Simulation summary

crystal  space group  theory  result
Sr4GeI4  C2/m  r²SCAN+rVV10  distance between the nearest strontium and germanium atoms 3.02 Å; distance between the nearest strontium and iodine atoms 3.35 Å
MgPt2Zn2  P4/mbm  r²SCAN  distance between the nearest platinum and zinc atoms 2.53 Å; NN Mg–Mg separation 2.86 Å
Sr2Pd4Al5  Pnma  r²SCAN  distance between the nearest palladium and aluminum atoms 2.47 Å; distance between the nearest strontium and palladium atoms 2.97 Å
Eu(OH)F  C2/m  r²SCAN  distance between the nearest oxygen and hydrogen atoms 0.96 Å; distance between the nearest europium and oxygen atoms 2.41 Å; distance between the nearest europium and fluorine atoms 2.45 Å
Tl2Pb3US6  C2/m  r²SCAN+rVV10  distance between the nearest uranium and sulfur atoms 2.70 Å; distance between the nearest lead and sulfur atoms 2.81 Å; distance between the nearest thallium and sulfur atoms 3.10 Å
Hf4MnBi2  I4/mcm  r²SCAN  NN Mn–Mn separation 2.65 Å; distance between the nearest hafnium and manganese atoms 2.68 Å; distance between the nearest hafnium and bismuth atoms 3.04 Å
Sc3Ir7P4  C2/m  r²SCAN  distance between the nearest iridium and phosphorus atoms 2.24 Å; distance between the nearest scandium and phosphorus atoms 2.76 Å
SbPoCl  P3m1  r²SCAN+rVV10  distance between the nearest antimony and chlorine atoms 3.00 Å; distance between the nearest antimony and polonium atoms 3.02 Å
ScTiAl2  P4/mmm  r²SCAN  distance between the nearest titanium and aluminum atoms 2.84 Å; NN Sc–Sc separation 2.92 Å
FeIr2  Cmcm  r²SCAN  NN Ir–Ir separation 2.64 Å; distance between the nearest iron and iridium atoms 2.65 Å
Pb2YPaS6  R3  r²SCAN+rVV10  distance between the nearest protactinium and sulfur atoms 2.63 Å; distance between the nearest yttrium and sulfur atoms 2.70 Å; distance between the nearest lead and sulfur atoms 2.95 Å
LaTiB4  P6/mmm  r²SCAN  NN B–B separation 1.80 Å; distance between the nearest titanium and boron atoms 2.39 Å; distance between the nearest lanthanum and boron atoms 2.93 Å
CsKTe  P4/nmm  r²SCAN+rVV10  distance between the nearest potassium and tellurium atoms 3.46 Å; distance between the nearest cesium and tellurium atoms 3.78 Å
CuTeF6  C2/c  r²SCAN  distance between the nearest copper and fluorine atoms 1.94 Å; distance between the nearest tellurium and fluorine atoms 2.03 Å
Sr10MnRu4O20  I4/mmm  r²SCAN+U  distance between the nearest manganese and oxygen atoms 1.94 Å; distance between the nearest ruthenium and oxygen atoms 1.94 Å; distance between the nearest strontium and oxygen atoms 2.42 Å
irarsite (IrAsS)  P2_13  r²SCAN  distance between the nearest arsenic and sulfur atoms 2.31 Å; distance between the nearest iridium and sulfur atoms 2.42 Å
KCuGa2Cl8  P-3  r²SCAN+rVV10  distance between the nearest gallium and chlorine atoms 2.18 Å; distance between the nearest copper and chlorine atoms 2.50 Å; distance between the nearest potassium and chlorine atoms 3.52 Å
ZnNiF5  C2/c  r²SCAN+U  distance between the nearest nickel and fluorine atoms 1.80 Å; distance between the nearest zinc and fluorine atoms 1.95 Å
SrCoAgGe  P4/nmm  r²SCAN  distance between the nearest cobalt and germanium atoms 2.34 Å; NN Ag–Ag separation 2.82 Å; distance between the nearest strontium and germanium atoms 3.21 Å
K3CeBi2S6  C2/m  r²SCAN+rVV10  distance between the nearest bismuth and sulfur atoms 2.85 Å; distance between the nearest cerium and sulfur atoms 2.87 Å; distance between the nearest potassium and sulfur atoms 3.16 Å
Tl2ThSe3  C2/m  r²SCAN+rVV10  distance between the nearest thorium and selenium atoms 2.90 Å; distance between the nearest thallium and selenium atoms 3.16 Å
Mo2O2(PO4)(P2O7)  C2/c  r²SCAN+U  distance between the nearest phosphorus and oxygen atoms 1.48 Å; distance between the nearest molybdenum and oxygen atoms 1.66 Å
Ba2AuGa3  Fmmm  r²SCAN  NN Ga–Ga separation 2.50 Å; distance between the nearest gold and gallium atoms 2.64 Å; distance between the nearest barium and gold atoms 3.46 Å
RbBaRhH6  F-43m  r²SCAN  distance between the nearest rhodium and hydrogen atoms 1.67 Å; distance between the nearest barium and hydrogen atoms 2.91 Å; distance between the nearest rubidium and hydrogen atoms 2.91 Å